DFT results

Task: estimate the DFT-PBEsol result for tetragonal Pb2ZrO2Se2 (I4/mmm, No. 139).
Answer: calculated bandgap energy 1.02 eV